Relaxed structures from a DFT study of Sn on Si's site at the C core of the basal 90° Shockley partial in SiC (P63mc)

They can include metastable forms and reference structures, such as a clean host or a free molecule. Learned potentials proposed many of the starting structures, and made any amorphous part.

The defect in the dipole's cell (C448Si447Sn, charge -1, net moment 1 μB), relaxed in r2SCAN:
896
Lattice="19.5304 -20.1947 -1.4829 17.7455 20.1947 1.5496 0 0 12.3107" pbc="T T T"
C 19.099 -17.972 -0.003
Si 20.902 -17.352 0.007
C 20.986 -15.455 0.02
C 15.69 -15.424 -0.001
Si 17.465 -14.803 0.01
Si 22.782 -14.836 0.028
C 17.5 -12.908 0.024
C 22.818 -12.926 0.041
Si 15.738 -12.275 0.019
Si 21.045 -12.292 0.035
C 10.429 -10.412 0.02
C 15.736 -10.395 0.029
C 21.053 -10.394 0.044
Si 13.962 -9.774 0.026
Si 19.274 -9.763 0.039
C 8.645 -7.947 0.013
C 13.94 -7.895 0.034
C 19.252 -7.866 0.049
Si 10.413 -7.34 0.027
Si 15.696 -7.258 0.041
C 10.399 -5.486 0.03
C 31.807 -5.315 0.035
Si 6.92 -4.86 0.001
Si 12.131 -4.807 0.035
Si 28.177 -4.575 0.038
C 6.975 -3.005 -0.007
C 12.067 -2.924 0.038
C 33.725 -2.811 0.012
C 28.167 -2.601 0.004
Si 10.287 -2.417 -0.043
Si 5.291 -2.265 -0.032
Si 31.96 -2.149 -0.01
Si 26.389 -12.317 0.053
C 26.398 -10.397 0.056
Si 24.619 -9.751 0.054
C 24.615 -7.833 0.063
C 29.97 -7.822 0.053
Si 21.023 -7.234 0.058
Si 26.398 -7.179 0.066
C 15.646 -5.377 0.053
C 20.971 -5.341 0.073
C 26.382 -5.257 0.078
Si 17.393 -4.728 0.064
Si 22.739 -4.695 0.085
C 17.283 -2.836 0.079
C 22.625 -2.801 0.112
Si 15.484 -2.219 0.075
Si 20.798 -2.188 0.098
Si 26.226 -2.076 0.128
C 15.28 -0.332 0.086
C 20.586 -0.304 0.116
Si 13.447 0.274 0.096
Si 18.781 0.322 0.094
Si 24.052 0.369 0.183
C 25.845 -0.221 0.295
C 29.617 -0.194 1.308
Si 31.406 0.387 1.436
Si 18.245 -17.335 1.536
C 18.33 -15.442 1.549
Si 14.834 -14.775 1.539
C 7.778 -5.486 1.545
C 4.403 -2.887 1.516
C 30.992 -2.758 1.54
Si 7.809 -2.374 1.531
Si 2.682 -2.22 1.505
Si 34.658 -2.185 1.548
Si 29.205 -2.05 1.505
C 7.834 -0.53 1.5
C 2.856 -0.324 1.49
C 34.863 -0.292 1.513
Si 4.657 0.285 1.485
Si 36.665 0.33 1.538
C 4.915 2.178 1.503
C 31.585 2.276 1.508
Si 6.756 2.777 1.513
Si 33.36 2.882 1.529
Si 28.168 3.023 1.527
C 6.816 4.684 1.528
C 28.181 4.87 1.542
Si 8.624 5.295 1.55
Si 29.95 5.453 1.544
C 8.638 7.227 1.549
C 12.207 9.783 1.548
Si 10.429 10.441 1.543
C 15.796 12.311 1.537
C 21.095 12.278 1.55
Si 17.58 12.931 1.539
Si 12.239 12.977 1.532
C 17.634 14.822 1.527
C 22.896 14.752 1.544
Si 19.425 15.449 1.53
Si 14.093 15.486 1.517
C 19.533 17.342 1.515
Si 17.794 17.993 1.504
C 23.656 -15.474 1.572
Si 20.115 -14.817 1.56
C 14.857 -12.892 1.554
C 20.154 -12.916 1.572
C 25.49 -12.943 1.592
Si 13.092 -12.268 1.551
Si 18.386 -12.285 1.566
Si 23.714 -12.3 1.585
C 13.087 -10.401 1.561
C 18.389 -10.396 1.575
C 23.725 -10.392 1.591
Si 11.311 -9.798 1.559
Si 16.614 -9.765 1.57
Si 21.943 -9.758 1.586
Si 27.29 -9.749 1.598
C 11.297 -7.936 1.563
C 16.589 -7.875 1.58
C 21.929 -7.853 1.596
C 27.294 -7.819 1.603
Si 7.768 -7.342 1.55
Si 13.049 -7.288 1.572
Si 18.353 -7.244 1.588
Si 23.707 -7.212 1.604
Si 29.077 -7.17 1.591
C 13.009 -5.412 1.582
C 18.297 -5.356 1.602
C 23.666 -5.312 1.62
C 29.089 -5.235 1.579
Si 9.531 -4.866 1.567
Si 14.749 -4.753 1.591
Si 20.055 -4.715 1.613
Si 30.92 -4.659 1.571
Si 25.445 -4.647 1.627
C 9.542 -2.991 1.579
C 14.642 -2.868 1.604
C 19.939 -2.822 1.632
Si 12.846 -2.272 1.597
Si 18.129 -2.201 1.62
C 12.582 -0.425 1.608
C 17.93 -0.316 1.63
Sn 10.274 0.123 1.611
Si 16.112 0.308 1.623
C 15.947 2.202 1.604
C 21.257 2.229 1.625
C 10.446 2.254 1.573
C 26.433 2.39 1.634
Si 12.284 2.781 1.585
Si 17.707 2.837 1.608
Si 22.993 2.877 1.633
C 12.239 4.687 1.572
C 17.622 4.726 1.592
C 22.927 4.761 1.604
Si 14.023 5.337 1.577
Si 19.385 5.365 1.595
Si 24.668 5.433 1.593
C 13.996 7.246 1.566
C 19.343 7.257 1.579
C 24.646 7.301 1.577
C 29.955 7.322 1.56
Si 12.206 7.87 1.558
Si 17.562 7.88 1.572
Si 22.872 7.895 1.579
Si 28.181 7.925 1.562
C 17.551 9.77 1.558
C 22.857 9.766 1.568
Si 15.777 10.41 1.551
Si 21.088 10.396 1.562
Si 26.397 10.386 1.568
Si 22.866 12.884 1.553
C 25.353 -2.747 1.663
Si 23.491 -2.158 1.656
C 23.227 -0.28 1.707
Si 21.429 0.338 1.658
Si 26.626 0.545 1.877
Si 28.831 0.55 2.81
C 5.454 -0.364 3.039
C 32.228 -0.262 2.991
Si 7.255 0.228 3.015
Si 2.033 0.316 3.034
Si 34.026 0.349 3.045
C 2.228 2.209 3.036
C 29.009 2.396 3.045
Si 4.045 2.821 3.046
C 16.879 17.361 3.047
C 19.098 -17.971 3.079
Si 20.901 -17.35 3.095
C 20.985 -15.454 3.102
C 15.689 -15.423 3.076
Si 17.465 -14.802 3.088
Si 22.782 -14.835 3.115
C 17.5 -12.908 3.101
C 22.818 -12.926 3.122
Si 15.738 -12.275 3.096
Si 21.045 -12.291 3.115
Si 26.388 -12.316 3.138
C 10.429 -10.413 3.096
C 15.736 -10.395 3.106
C 21.053 -10.394 3.122
C 26.398 -10.396 3.137
Si 13.962 -9.775 3.102
Si 19.274 -9.763 3.117
Si 24.619 -9.751 3.133
C 8.645 -7.951 3.091
C 13.939 -7.896 3.109
C 19.252 -7.866 3.126
C 24.615 -7.832 3.141
C 29.971 -7.822 3.131
Si 10.412 -7.341 3.099
Si 15.696 -7.258 3.118
Si 21.023 -7.234 3.136
Si 26.398 -7.179 3.144
C 10.396 -5.486 3.108
C 15.644 -5.376 3.13
C 20.971 -5.341 3.15
C 31.807 -5.315 3.113
Si 6.916 -4.865 3.079
Si 12.125 -4.805 3.127
Si 17.391 -4.727 3.14
Si 28.177 -4.575 3.116
C 6.969 -3.009 3.065
C 33.725 -2.811 3.091
C 28.167 -2.601 3.082
Si 5.285 -2.267 3.057
Si 15.473 -2.218 3.142
Si 31.96 -2.149 3.068
C 7.635 2.117 3.061
C 13.23 2.168 3.124
C 18.617 2.216 3.148
C 34.203 2.24 3.068
Si 9.509 2.726 3.126
Si 15.014 2.813 3.13
Si 30.768 2.945 3.053
C 9.515 4.653 3.114
C 14.937 4.709 3.119
C 20.283 4.738 3.137
C 25.549 4.833 3.133
C 30.813 4.818 3.078
Si 5.929 5.334 3.069
Si 11.318 5.304 3.109
Si 16.713 5.352 3.125
Si 22.036 5.382 3.138
Si 27.303 5.469 3.091
C 11.312 7.228 3.098
C 16.674 7.252 3.112
C 21.999 7.267 3.12
C 27.297 7.328 3.099
Si 9.53 7.87 3.09
Si 14.888 7.876 3.104
Si 20.223 7.883 3.115
Si 25.522 7.915 3.112
C 9.537 9.793 3.083
C 14.883 9.775 3.091
C 20.207 9.765 3.102
C 25.512 9.774 3.108
Si 13.105 10.42 3.085
Si 18.438 10.403 3.095
Si 23.739 10.388 3.105
C 13.123 12.331 3.073
C 18.452 12.297 3.082
C 23.739 12.26 3.095
Si 14.916 12.946 3.073
Si 20.228 12.915 3.085
C 14.967 14.841 3.06
C 20.275 14.801 3.074
Si 22.055 15.415 3.078
Si 16.77 15.464 3.062
C 26.382 -5.257 3.156
Si 22.739 -4.695 3.162
C 12.052 -2.917 3.15
C 17.276 -2.834 3.153
C 22.626 -2.801 3.189
Si 10.267 -2.409 3.216
Si 20.8 -2.188 3.173
Si 26.227 -2.076 3.205
C 15.241 -0.332 3.153
C 20.589 -0.304 3.189
Si 13.377 0.268 3.151
Si 18.785 0.323 3.164
C 23.872 2.259 3.179
Si 20.365 2.852 3.157
Si 25.573 2.971 3.17
Si 24.053 0.369 3.26
C 25.845 -0.22 3.372
C 9.701 -0.633 3.63
C 8.213 -0.589 4.324
C 29.616 -0.194 4.386
Si 31.405 0.387 4.514
Si 18.243 -17.334 4.615
C 18.328 -15.441 4.627
Si 14.834 -14.775 4.616
Si 20.112 -14.816 4.639
C 14.857 -12.892 4.632
C 20.152 -12.915 4.65
Si 13.093 -12.268 4.629
Si 18.385 -12.285 4.643
C 13.087 -10.402 4.638
Si 11.312 -9.801 4.635
Si 16.614 -9.765 4.648
C 11.298 -7.938 4.637
Si 7.76 -7.356 4.629
Si 13.051 -7.293 4.648
C 7.766 -5.509 4.623
Si 30.92 -4.658 4.648
C 4.406 -2.889 4.598
C 30.992 -2.758 4.618
Si 7.841 -2.417 4.588
Si 2.686 -2.22 4.59
Si 34.657 -2.185 4.627
Si 29.204 -2.05 4.583
C 2.872 -0.324 4.578
C 34.862 -0.292 4.593
Si 4.683 0.289 4.591
Si 36.665 0.331 4.622
C 4.92 2.182 4.589
C 31.584 2.276 4.586
Si 6.763 2.779 4.601
Si 33.359 2.882 4.606
Si 28.168 3.022 4.604
C 6.817 4.686 4.612
C 12.243 4.679 4.649
C 28.181 4.87 4.62
Si 8.624 5.303 4.641
Si 29.95 5.453 4.621
C 8.636 7.232 4.632
C 13.996 7.244 4.643
C 29.955 7.322 4.637
Si 12.207 7.87 4.635
Si 17.563 7.881 4.648
Si 28.181 7.925 4.639
C 12.208 9.783 4.625
C 17.551 9.771 4.635
C 22.856 9.764 4.644
Si 10.43 10.442 4.621
Si 15.777 10.41 4.628
Si 21.088 10.395 4.639
Si 26.397 10.383 4.645
C 15.796 12.311 4.615
C 21.093 12.277 4.627
Si 17.58 12.931 4.617
Si 22.865 12.881 4.631
Si 12.239 12.977 4.61
C 17.633 14.822 4.606
C 22.892 14.751 4.622
Si 19.423 15.448 4.61
Si 14.093 15.486 4.595
C 19.531 17.343 4.599
Si 17.791 17.993 4.586
C 17.973 19.888 4.568
C 23.661 -15.48 4.657
C 25.492 -12.954 4.676
Si 23.716 -12.303 4.665
C 18.389 -10.395 4.652
C 23.727 -10.394 4.669
Si 21.944 -9.759 4.664
Si 27.291 -9.747 4.677
C 16.589 -7.876 4.656
C 21.929 -7.854 4.674
C 27.295 -7.818 4.68
Si 18.353 -7.244 4.665
Si 23.707 -7.212 4.682
Si 29.077 -7.169 4.669
C 13.016 -5.421 4.658
C 18.298 -5.357 4.676
C 23.666 -5.312 4.697
C 29.089 -5.234 4.657
Si 9.528 -4.931 4.668
Si 14.75 -4.75 4.669
Si 20.056 -4.716 4.689
Si 25.445 -4.647 4.705
C 9.524 -3.116 4.721
C 14.651 -2.857 4.682
C 19.941 -2.823 4.706
C 25.353 -2.747 4.74
Si 12.861 -2.257 4.689
Si 18.133 -2.202 4.691
Si 23.491 -2.158 4.733
C 12.568 -0.371 4.734
C 17.939 -0.316 4.693
Si 16.126 0.309 4.676
Si 21.428 0.338 4.734
C 10.511 2.097 4.671
C 15.95 2.204 4.668
C 21.257 2.229 4.702
C 26.432 2.39 4.712
Si 12.308 2.773 4.664
Si 17.71 2.838 4.678
Si 22.993 2.877 4.711
C 17.623 4.728 4.666
C 22.927 4.761 4.681
Si 14.026 5.335 4.654
Si 19.386 5.366 4.671
Si 24.668 5.432 4.67
C 19.344 7.257 4.656
C 24.646 7.301 4.654
Si 22.872 7.894 4.656
C 23.226 -0.28 4.784
Si 10.685 0.193 4.897
Si 26.626 0.545 4.956
Si 28.83 0.55 5.889
Si 7.489 0.196 5.96
C 6.989 -2.992 6.138
Si 5.314 -2.26 6.128
Si 31.959 -2.149 6.146
C 5.609 -0.369 6.069
C 32.226 -0.262 6.068
Si 2.048 0.315 6.119
Si 34.024 0.349 6.123
C 7.702 2.098 6.103
C 2.238 2.209 6.119
C 34.201 2.24 6.146
C 29.008 2.396 6.123
Si 4.067 2.811 6.14
Si 30.767 2.945 6.131
C 14.967 14.841 6.138
Si 16.77 15.464 6.142
C 16.879 17.361 6.127
C 19.097 -17.971 6.155
Si 20.902 -17.35 6.17
C 20.983 -15.453 6.178
C 15.688 -15.424 6.154
Si 17.464 -14.802 6.166
Si 22.78 -14.836 6.191
C 17.5 -12.908 6.179
C 22.815 -12.926 6.199
Si 15.738 -12.275 6.174
Si 21.044 -12.291 6.192
Si 26.392 -12.318 6.213
C 10.43 -10.415 6.173
C 15.736 -10.396 6.183
C 21.053 -10.394 6.2
C 26.4 -10.397 6.213
Si 13.963 -9.776 6.18
Si 19.274 -9.762 6.195
Si 24.62 -9.751 6.211
C 8.646 -7.954 6.171
C 13.941 -7.898 6.186
C 19.251 -7.865 6.203
C 24.615 -7.833 6.219
C 29.971 -7.821 6.209
Si 10.42 -7.359 6.183
Si 15.697 -7.258 6.195
Si 21.023 -7.234 6.213
Si 26.398 -7.178 6.222
C 10.415 -5.517 6.195
C 15.649 -5.376 6.205
C 20.971 -5.341 6.227
C 26.382 -5.256 6.234
C 31.807 -5.315 6.191
Si 6.925 -4.858 6.157
Si 12.141 -4.819 6.202
Si 17.397 -4.729 6.216
Si 22.739 -4.695 6.24
Si 28.177 -4.575 6.193
C 12.095 -2.94 6.222
C 17.291 -2.837 6.228
C 33.724 -2.811 6.169
C 28.166 -2.601 6.159
Si 15.499 -2.219 6.217
Si 20.799 -2.188 6.25
C 15.31 -0.332 6.215
Si 13.504 0.288 6.213
Si 18.784 0.322 6.238
C 13.279 2.183 6.197
C 18.615 2.215 6.224
Si 9.567 2.704 6.188
Si 15.042 2.827 6.205
Si 20.364 2.851 6.234
Si 25.573 2.971 6.248
C 9.538 4.639 6.179
C 14.952 4.719 6.195
C 20.283 4.738 6.215
C 25.549 4.832 6.211
C 30.813 4.818 6.156
Si 5.939 5.314 6.16
Si 11.331 5.307 6.185
Si 16.721 5.358 6.201
Si 22.036 5.382 6.215
Si 27.303 5.468 6.169
C 11.316 7.23 6.175
C 16.679 7.256 6.189
C 22 7.267 6.198
C 27.297 7.328 6.176
Si 9.533 7.872 6.168
Si 14.892 7.879 6.18
Si 20.223 7.883 6.193
Si 25.522 7.914 6.19
C 9.539 9.795 6.161
C 14.884 9.777 6.168
C 20.207 9.765 6.18
C 25.512 9.773 6.186
Si 13.106 10.422 6.161
Si 18.438 10.403 6.173
Si 23.736 10.383 6.183
C 13.124 12.333 6.151
C 18.452 12.297 6.159
C 23.734 12.251 6.172
Si 14.917 12.946 6.151
Si 20.229 12.915 6.163
C 20.276 14.8 6.153
Si 22.057 15.414 6.159
C 22.626 -2.801 6.266
Si 10.328 -2.412 6.254
Si 26.226 -2.076 6.283
C 20.588 -0.305 6.265
Si 24.052 0.369 6.338
C 23.871 2.259 6.257
C 9.95 -0.585 6.514
C 25.844 -0.22 6.45
C 8.423 -0.567 7.31
C 29.615 -0.194 7.464
Si 7.9 -2.37 7.638
C 2.922 -0.325 7.632
Si 31.404 0.387 7.592
C 17.979 19.889 7.646
Si 18.243 -17.334 7.691
C 23.664 -15.482 7.723
C 18.327 -15.441 7.704
Si 14.834 -14.776 7.694
Si 20.112 -14.816 7.715
C 25.493 -12.956 7.744
C 14.858 -12.894 7.71
C 20.151 -12.915 7.727
Si 13.094 -12.271 7.707
Si 18.385 -12.284 7.721
Si 23.717 -12.304 7.739
C 13.09 -10.406 7.717
C 18.389 -10.395 7.73
C 23.727 -10.394 7.746
Si 11.315 -9.808 7.715
Si 16.614 -9.765 7.725
Si 21.944 -9.759 7.742
C 11.306 -7.951 7.719
C 16.589 -7.875 7.734
Si 7.765 -7.346 7.707
Si 13.055 -7.296 7.728
Si 18.353 -7.244 7.743
Si 29.077 -7.169 7.747
C 7.778 -5.492 7.7
C 13.026 -5.424 7.738
C 29.089 -5.234 7.735
Si 9.545 -4.917 7.734
Si 14.761 -4.753 7.746
Si 30.919 -4.658 7.726
C 4.422 -2.891 7.665
C 30.991 -2.758 7.696
Si 2.706 -2.215 7.66
Si 34.658 -2.185 7.704
Si 29.204 -2.05 7.661
C 34.863 -0.292 7.669
Si 4.805 0.257 7.676
Si 36.666 0.331 7.696
C 10.586 2.123 7.718
C 4.972 2.16 7.667
C 31.583 2.276 7.664
Si 6.841 2.689 7.688
Si 12.353 2.802 7.732
Si 33.358 2.883 7.684
Si 28.167 3.022 7.682
C 6.846 4.638 7.694
C 12.267 4.699 7.725
C 17.626 4.73 7.745
C 28.181 4.87 7.698
Si 8.641 5.289 7.71
Si 14.042 5.347 7.731
Si 19.388 5.367 7.749
Si 24.667 5.432 7.748
Si 29.95 5.453 7.699
C 8.641 7.225 7.705
C 14.004 7.252 7.721
C 19.345 7.259 7.734
C 24.646 7.301 7.732
C 29.956 7.322 7.715
Si 12.213 7.875 7.712
Si 17.565 7.883 7.727
Si 22.872 7.894 7.735
Si 28.182 7.924 7.716
C 12.21 9.787 7.701
C 17.552 9.772 7.713
C 22.856 9.764 7.724
Si 10.431 10.444 7.698
Si 15.777 10.411 7.706
Si 21.088 10.396 7.718
Si 26.397 10.381 7.725
C 15.796 12.311 7.692
C 21.095 12.279 7.705
Si 17.581 12.931 7.696
Si 22.867 12.884 7.709
Si 12.24 12.978 7.687
C 17.634 14.821 7.684
C 22.899 14.753 7.699
Si 19.425 15.449 7.689
Si 14.092 15.486 7.673
C 19.533 17.342 7.677
Si 17.795 17.994 7.665
Si 27.292 -9.746 7.753
C 21.929 -7.854 7.751
C 27.295 -7.817 7.758
Si 23.707 -7.212 7.759
C 18.299 -5.357 7.755
C 23.666 -5.312 7.775
Si 20.058 -4.716 7.768
Si 25.445 -4.646 7.782
C 9.566 -3.096 7.76
C 14.681 -2.863 7.758
C 19.944 -2.823 7.785
C 25.352 -2.746 7.818
Si 12.906 -2.258 7.752
Si 18.138 -2.203 7.771
Si 23.49 -2.158 7.811
C 12.74 -0.366 7.755
C 17.948 -0.317 7.776
Si 10.947 0.223 7.797
Si 16.144 0.311 7.762
Si 21.425 0.337 7.813
C 15.957 2.206 7.752
C 21.254 2.229 7.78
C 26.432 2.39 7.789
Si 17.715 2.84 7.76
Si 22.991 2.876 7.788
C 22.926 4.76 7.759
C 23.224 -0.28 7.862
Si 26.625 0.545 8.034
Si 28.83 0.55 8.967
C 32.227 -0.262 9.146
C 19.099 -17.972 9.228
Si 20.904 -17.353 9.237
C 15.689 -15.424 9.232
Si 17.464 -14.803 9.243
C 8.648 -7.952 9.246
Si 6.938 -4.825 9.229
C 7.02 -2.934 9.21
C 33.724 -2.811 9.246
C 28.166 -2.601 9.237
Si 5.316 -2.234 9.204
Si 31.96 -2.149 9.223
C 5.566 -0.417 9.189
Si 8.338 0.132 9.199
Si 2.065 0.309 9.171
Si 34.025 0.349 9.199
C 7.854 2.056 9.213
C 2.244 2.206 9.184
C 34.2 2.24 9.223
C 29.008 2.396 9.201
Si 4.075 2.806 9.192
Si 30.767 2.945 9.209
C 9.569 4.663 9.248
C 30.813 4.818 9.234
Si 5.943 5.31 9.217
Si 27.303 5.468 9.247
Si 9.537 7.873 9.241
C 9.54 9.796 9.237
C 14.885 9.779 9.247
Si 13.107 10.422 9.24
C 13.124 12.333 9.229
C 18.454 12.298 9.237
Si 14.917 12.947 9.229
Si 20.231 12.917 9.241
C 14.968 14.841 9.215
C 20.281 14.801 9.229
Si 22.063 15.422 9.232
Si 16.77 15.464 9.219
C 16.879 17.36 9.203
C 20.985 -15.455 9.252
Si 22.783 -14.838 9.26
C 17.5 -12.908 9.257
C 22.817 -12.928 9.273
Si 15.738 -12.276 9.252
Si 21.045 -12.292 9.268
Si 26.391 -12.316 9.284
C 10.43 -10.414 9.253
C 15.737 -10.396 9.262
C 21.053 -10.394 9.277
C 26.399 -10.396 9.289
Si 13.964 -9.777 9.258
Si 19.274 -9.763 9.272
Si 24.62 -9.751 9.287
C 13.942 -7.899 9.267
C 19.251 -7.866 9.282
C 24.615 -7.832 9.297
C 29.971 -7.821 9.286
Si 10.424 -7.361 9.255
Si 15.698 -7.259 9.275
Si 21.023 -7.234 9.291
Si 26.398 -7.178 9.299
C 10.422 -5.523 9.259
C 15.651 -5.377 9.286
C 20.971 -5.341 9.306
C 26.382 -5.256 9.312
C 31.807 -5.315 9.268
Si 12.14 -4.808 9.273
Si 17.398 -4.729 9.296
Si 22.739 -4.695 9.318
Si 28.176 -4.575 9.271
C 12.1 -2.922 9.283
C 17.295 -2.838 9.31
C 22.625 -2.801 9.345
Si 10.341 -2.342 9.266
Si 15.505 -2.219 9.301
Si 20.799 -2.189 9.33
C 10.201 -0.446 9.261
C 15.321 -0.332 9.309
C 20.588 -0.305 9.346
Si 13.521 0.289 9.307
Si 18.784 0.322 9.323
C 13.279 2.186 9.286
C 18.614 2.215 9.306
C 23.87 2.259 9.335
Si 9.638 2.743 9.251
Si 15.044 2.828 9.29
Si 20.364 2.851 9.314
Si 25.572 2.971 9.325
C 14.954 4.721 9.276
C 20.283 4.737 9.294
C 25.549 4.832 9.289
Si 11.349 5.324 9.26
Si 16.723 5.359 9.281
Si 22.036 5.382 9.294
C 11.324 7.241 9.252
C 16.68 7.257 9.267
C 22 7.266 9.276
C 27.298 7.328 9.254
Si 14.894 7.881 9.259
Si 20.224 7.884 9.272
Si 25.522 7.914 9.268
C 20.208 9.767 9.259
C 25.511 9.772 9.264
Si 18.438 10.404 9.251
Si 23.738 10.387 9.261
C 23.738 12.257 9.25
Si 26.225 -2.076 9.361
Si 24.05 0.369 9.416
C 25.843 -0.221 9.528
C 29.616 -0.194 10.541
C 4.415 -2.896 10.745
Si 2.698 -2.217 10.734
Si 29.204 -2.05 10.738
C 2.883 -0.326 10.718
C 34.865 -0.292 10.744
Si 4.734 0.261 10.665
Si 31.405 0.387 10.67
C 4.955 2.165 10.719
C 31.584 2.276 10.741
Si 6.823 2.714 10.717
C 6.839 4.653 10.744
C 19.538 17.342 10.748
Si 17.8 17.994 10.737
C 17.988 19.888 10.714
Si 18.245 -17.335 10.767
C 23.662 -15.48 10.797
C 18.329 -15.442 10.781
Si 14.834 -14.775 10.772
Si 20.114 -14.817 10.791
C 25.493 -12.952 10.818
C 14.858 -12.893 10.788
C 20.153 -12.916 10.804
Si 13.093 -12.269 10.785
Si 18.385 -12.285 10.799
Si 23.716 -12.303 10.814
C 13.088 -10.403 10.795
C 18.39 -10.396 10.808
C 23.727 -10.394 10.823
Si 11.313 -9.801 10.795
Si 16.615 -9.765 10.803
Si 21.944 -9.759 10.819
Si 27.29 -9.747 10.83
C 11.301 -7.94 10.802
C 16.59 -7.876 10.813
C 21.929 -7.854 10.829
C 27.294 -7.818 10.835
Si 7.761 -7.347 10.78
Si 13.053 -7.292 10.805
Si 18.353 -7.244 10.822
Si 23.707 -7.212 10.837
Si 29.077 -7.169 10.824
C 7.77 -5.496 10.773
C 13.021 -5.419 10.813
C 18.299 -5.357 10.835
C 29.089 -5.235 10.813
Si 9.536 -4.925 10.776
Si 14.756 -4.751 10.825
Si 20.057 -4.716 10.847
Si 30.919 -4.658 10.804
C 9.542 -3.113 10.754
C 14.669 -2.86 10.836
C 30.992 -2.758 10.774
Si 7.864 -2.395 10.792
Si 12.89 -2.255 10.827
Si 34.659 -2.185 10.78
C 12.691 -0.365 10.848
Si 10.89 0.235 10.762
Si 36.67 0.33 10.766
C 10.567 2.132 10.815
C 15.951 2.205 10.839
Si 12.341 2.799 10.825
Si 17.711 2.839 10.842
Si 33.359 2.882 10.762
Si 28.167 3.022 10.76
C 12.262 4.698 10.806
C 17.624 4.728 10.825
C 22.926 4.76 10.837
C 28.181 4.87 10.775
Si 8.635 5.302 10.77
Si 14.038 5.346 10.812
Si 19.387 5.366 10.828
Si 24.667 5.432 10.826
Si 29.95 5.453 10.777
C 8.639 7.232 10.776
C 14.003 7.252 10.799
C 19.345 7.258 10.812
C 24.646 7.301 10.811
C 29.956 7.322 10.793
Si 12.212 7.876 10.792
Si 17.564 7.882 10.806
Si 22.872 7.895 10.812
Si 28.182 7.924 10.795
C 12.209 9.787 10.781
C 17.551 9.772 10.792
C 22.857 9.765 10.801
Si 10.43 10.443 10.776
Si 15.777 10.411 10.785
Si 21.09 10.398 10.795
Si 26.397 10.382 10.801
C 15.796 12.311 10.771
C 21.099 12.284 10.782
Si 17.581 12.932 10.773
Si 22.873 12.894 10.786
Si 12.239 12.977 10.766
C 17.635 14.822 10.76
C 22.909 14.77 10.775
Si 19.428 15.45 10.764
Si 14.092 15.486 10.75
C 23.666 -5.312 10.853
Si 25.445 -4.647 10.86
C 19.942 -2.823 10.866
C 25.353 -2.747 10.896
Si 18.135 -2.202 10.855
Si 23.49 -2.158 10.89
C 17.942 -0.317 10.864
C 23.224 -0.28 10.94
Si 16.134 0.31 10.858
Si 21.425 0.337 10.893
C 21.255 2.229 10.859
C 26.432 2.39 10.867
Si 22.992 2.876 10.867
C 8.321 -0.594 11.045
Si 26.626 0.545 11.11
C 9.761 -0.645 11.89
Si 28.83 0.55 12.044
C 32.229 -0.262 12.223
Si 2.039 0.313 12.247
C 5.471 -0.366 12.254
Si 7.275 0.224 12.277
Si 34.027 0.349 12.276
C 7.658 2.111 12.296
C 2.237 2.207 12.26
C 34.202 2.239 12.3
C 29.008 2.396 12.278
Si 9.53 2.735 12.312
Si 4.064 2.81 12.257
Si 30.767 2.945 12.286
C 9.522 4.659 12.312
C 30.813 4.818 12.312
Si 5.939 5.317 12.285
Si 11.325 5.31 12.335
Si 27.303 5.469 12.324
C 11.315 7.232 12.328
C 16.677 7.254 12.345
C 27.297 7.328 12.332
Si 9.532 7.87 12.319
Si 14.89 7.879 12.338
Si 20.223 7.884 12.349
Si 25.522 7.915 12.346
C 9.537 9.794 12.315
C 14.884 9.777 12.325
C 20.208 9.766 12.335
C 25.512 9.774 12.342
Si 13.106 10.422 12.319
Si 18.438 10.404 12.329
Si 23.737 10.387 12.337
C 13.124 12.332 12.307
C 18.453 12.297 12.315
C 23.736 12.257 12.327
Si 14.917 12.947 12.307
Si 20.23 12.917 12.318
C 14.968 14.841 12.293
C 20.279 14.8 12.306
Si 22.061 15.419 12.31
Si 16.771 15.465 12.295
C 16.881 17.361 12.278
C 13.252 2.175 12.378
C 18.614 2.215 12.385
C 23.872 2.259 12.412
Si 15.026 2.82 12.375
Si 20.364 2.851 12.392
Si 25.573 2.971 12.403
C 14.945 4.715 12.356
C 20.282 4.737 12.372
C 25.549 4.833 12.366
Si 16.717 5.355 12.36
Si 22.036 5.382 12.372
C 22 7.267 12.354
C 17.974 19.889 13.795
